Computed values

When an H atom (neighbours Ga at 1.59 Å (which has 3 O), Ga at 1.78 Å (4 O); nearest O at 2.31 and 2.48 Å) at an O vacancy holding two H (charge 0; as two H on metals; the missing O was bonded to 3 Ga; nearest metals Ga at 1.7 Å, Ga at 1.9 Å, Ga at 2.0 Å, Ga at 3.2 Å and Zn at 3.2 Å) in amorphous Ga-Zn oxide (Ga:Zn = 5:1) is calculated with LAK on r2SCAN geometries (remark: such values missed their lab check, which had only other elements; a learned potential made the glass; includes a lasting rearrangement of the glass), the quadrupole coupling C_Q of ²H is 0.105 MHz and the field-gradient asymmetry η is 0.12.
We ran r2SCAN on an H atom (neighbours Zn at 1.70 Å (which has 3 O), Zn at 1.89 Å (2 O); nearest O at 2.78 and 2.85 Å) at an O vacancy holding one H (charge -1; as H on metal; the missing O was bonded to 1 In and 3 Zn; nearest metals Zn at 1.5 Å, Zn at 1.9 Å, In at 2.2 Å, Zn at 2.7 Å and Zn at 2.9 Å) in amorphous InZnO_x (In/Zn = 1/3) (remark: such values missed their lab check, which had only other elements; a learned potential made the glass; it may ionize in a larger cell; metals trap two of the electrons, and in HSE06 such forms are almost never as stable as charge +1) and found that its quadrupole coupling C_Q of ²H is 0.052 MHz and its field-gradient asymmetry η is 0.20.
We ran LAK on r2SCAN geometries on an H atom (of a hydroxyl; nearest O at 1.000 and 1.56 Å; its O has Zn at 2.01 Å (which has 4 O), In at 2.08 Å (5 O), Zn at 2.30 Å (5 O)) at interstitial H (charge -1; as a hydroxyl; nearest metals Zn at 2.5 Å, Zn at 2.6 Å, In at 2.7 Å, In at 2.7 Å and In at 2.8 Å) in amorphous InZnO_x (In/Zn = 5/1) (remark: such values missed their lab check, which had only other elements; a learned potential made the glass; it may ionize in a larger cell; metals trap two of the electrons, and in HSE06 such forms are almost never as stable as charge +1) and found that its quadrupole coupling C_Q of ²H is 0.181 MHz and its field-gradient asymmetry η is 0.05.
When an H atom (neighbours In at 1.78 Å (which has 5 O), In at 2.17 Å (5 O); nearest O at 2.21 and 2.50 Å) at interstitial H (charge -1; as H on metal; nearest metals In at 1.8 Å, In at 2.2 Å, Zn at 2.8 Å, In at 3.2 Å and Ga at 3.4 Å) in amorphous In-Ga-Zn oxide (In:Ga:Zn = 3:2:1) is calculated with HSE06 on r2SCAN geometries (remark: such values missed their lab check, which had only other elements; a learned potential made the glass; usually not the lowest form at this charge), the quadrupole coupling C_Q of ²H is 0.050 MHz and the field-gradient asymmetry η is 0.36.
We ran LAK on r2SCAN geometries on an H atom (neighbours Ga at 1.59 Å (which has 3 O); nearest O at 2.56 and 2.75 Å) at an O vacancy holding one H (charge -1; as H on metal; the missing O was bonded to 2 In and 1 Ga; nearest metals Ga at 2.0 Å, In at 2.4 Å, In at 2.4 Å, Zn at 3.1 Å and Ga at 3.1 Å) in amorphous oxide with a metal composition of In:Ga:Zn = 2:1:3 (remark: such values missed their lab check, which had only other elements; a learned potential made the glass; it may ionize in a larger cell; metals trap two of the electrons, and in HSE06 such forms are almost never as stable as charge +1; includes a lasting rearrangement of the glass) and found that its quadrupole coupling C_Q of ²H is 0.075 MHz and its field-gradient asymmetry η is 0.10.
When an H atom (of a hydroxyl; nearest O at 0.987 and 1.84 Å; its O has Zn at 1.97 Å (which has 4 O), Zn at 2.04 Å (4 O), Zn at 2.12 Å (5 O)) at interstitial H (charge +1; as a hydroxyl; nearest metals Zn at 2.4 Å, Zn at 2.4 Å, Zn at 2.5 Å, Zn at 2.5 Å and Zn at 2.7 Å) in amorphous GaZnO_x (Ga/Zn = 1/5) is calculated with r2SCAN (remark: such values missed their lab check, which had only other elements; a learned potential made the glass), the quadrupole coupling C_Q of ²H is 0.227 MHz and the field-gradient asymmetry η is 0.05.
We ran r2SCAN on an H atom (neighbours In at 1.77 Å (which has 3 O), Ga at 1.85 Å (4 O); nearest O at 2.44 and 2.46 Å; H at 2.19 Å) at an O vacancy holding two H (charge 0; as two H on metals; the missing O was bonded to 1 In and 2 Ga; nearest metals In at 1.9 Å, Ga at 2.0 Å, Ga at 2.5 Å, Ga at 3.2 Å and Ga at 3.6 Å) in amorphous oxide with a metal composition of In:Ga:Zn = 2:3:1 (remark: such values missed their lab check, which had only other elements; a learned potential made the glass; includes a lasting rearrangement of the glass) and found that its quadrupole coupling C_Q of ²H is 0.072 MHz and its field-gradient asymmetry η is 0.13.
We ran r2SCAN on an H atom (neighbours Ga at 1.70 Å (which has 3 O), Zn at 1.72 Å (3 O); nearest O at 2.73 and 2.73 Å) at an O vacancy holding one H (charge +1; as H on metal; the missing O was bonded to 1 Ga and 2 Zn; nearest metals Zn at 1.8 Å, Ga at 1.8 Å, Ga at 2.8 Å, Zn at 2.9 Å and Zn at 3.4 Å) in amorphous oxide with a metal composition of In:Ga:Zn = 1:3:6 (remark: such values missed their lab check, which had only other elements; a learned potential made the glass) and found that its quadrupole coupling C_Q of ²H is 0.082 MHz and its field-gradient asymmetry η is 0.08.